Calculated properties

lead copper selenide (PbCuSe2) (space group P4/mmm) was studied in DFT (LDA), where its formation enthalpy equals -0.02 eV atom⁻¹.

Experiment gives HgS (P3121) a formation enthalpy of -58.2 kJ/mol (α (cinnabar), 298 K). Within PBE+D3(BJ), mercury sulfide (space group P3121) (remark: doubtful: it includes the strain energy of another functional's geometry) is found to have a formation enthalpy of -0.16 eV atom⁻¹.

CN2Zr3 (space group C2/m) was studied in DFT-PBE, where its formation enthalpy equals -1.50 eV atom⁻¹.

Within r2SCAN+D3(BJ), GaInSeTe (space group P3m1) (remark: doubtful: it includes the strain energy of another functional's geometry) is found to have a formation enthalpy of -0.50 eV atom⁻¹.

EuLa3Rh2Al14 (space group Imm2) was studied in PBE+U, where its formation enthalpy equals -0.53 eV atom⁻¹.

As measured, SrSeO4 (P21/c) has a formation enthalpy of -1143 kJ/mol, or -1.974 eV/atom (298 K). Within DFT-PBE, SrSeO4 (space group F-43m) is found to have a formation enthalpy of -1.38 eV atom⁻¹.

AsBiS6SnTl2 (space group P3) was studied in MS2 (remark: doubtful: it includes the strain energy of another functional's geometry), where its formation enthalpy equals -0.35 eV atom⁻¹.

Within PET-OMAD-S (machine-learned potential), eta-N3Ta2 is found to have a formation enthalpy of -1.27 eV atom⁻¹.

chromium tantalum telluride (CrTaTe4) (space group P2/m) (FM state) was studied in r2SCAN+rVV10 (remark: doubtful: it includes the strain energy of another functional's geometry), where its formation enthalpy equals -0.37 eV atom⁻¹.

BiGaInP (space group Pmm2) was studied in MACE-MPA-0 (machine-learned potential) (remark: doubtful: it relaxed to a cell whose proportions differ from the given one's by over 8%), where its formation enthalpy equals -0.09 eV atom⁻¹.

Cu2PbO2 (space group C2/c) was studied in SCAN (remark: doubtful: it includes the strain energy of another functional's geometry), where its formation enthalpy equals -0.79 eV atom⁻¹.

Within DFT-PBEsol, lithium indium carbide (LiInC12) (space group P6/mmm) is found to have a formation enthalpy of 0.06 eV atom⁻¹.

CGe3 (space group P-4m2) was studied in DFT-PBE, where its formation enthalpy equals 0.53 eV atom⁻¹.

In the lab, MgSiO3 (R-3) shows a formation enthalpy of -1486.6 kJ/mol, or -3.0815 eV/atom (ilmenite, 298.15 K). akimotoite (MgSiO3) (space group R-3) was studied in DFT-PBE (remark: doubtful: it includes the strain energy of another functional's geometry), where its formation enthalpy equals -2.68 eV atom⁻¹.

Within DFT (r2SCAN), the Co-Cu-Ag-In compound CoCu2Ag3In6 (space group P2/m) (remark: doubtful: it includes the strain energy of another functional's geometry) is found to have a formation enthalpy of 0.04 eV atom⁻¹.

Within PET-OMat-S (machine-learned potential), the Mn-Pd-Pt-Ni compound Mn2PdPtNi4 (space group Pmm2) is found to have a formation enthalpy of -0.18 eV atom⁻¹.

Within DFT (r2SCAN), C2SiV (space group P63mc) (remark: doubtful: it includes the strain energy of another functional's geometry) is found to have a formation enthalpy of -0.03 eV atom⁻¹.

Within DFT-PBEsol, lutetium silver niobium oxide (LuAgNb4O12) (space group P-1) is found to have a formation enthalpy of -2.56 eV atom⁻¹.

magnesium mercury telluride (Mg5HgTe6) (space group P3m1) was studied in PET-OMat-S (machine-learned potential), where its formation enthalpy equals -0.76 eV atom⁻¹.

In4Ga3P2As5 (space group R3m) was studied in DFT-PBE, where its formation enthalpy equals -0.24 eV atom⁻¹.

In experiments on MgSe (Fm-3m), the formation enthalpy is -272 kJ/mol (NaCl type (B1), 298 K). Within DFT-PBEsol, NaCl-type magnesium selenide is found to have a formation enthalpy of -1.26 eV atom⁻¹.

Within PBE+D3(BJ), H2Li2OTe (space group Pm) is found to have a formation enthalpy of -0.96 eV atom⁻¹.

Sr4As3 (space group I-43d) was studied in PET-OMat-S (machine-learned potential), where its formation enthalpy equals -1.08 eV atom⁻¹.

scandium aluminum nitride (Sc3AlN4) (space group C2/m) was studied in MACE-MPA-0 (machine-learned potential), where its formation enthalpy equals -1.71 eV atom⁻¹.